Pr6Fe13Zn in I4/mcm / DFT (r2SCAN) / cell volume per atom 19.2 Å³/atom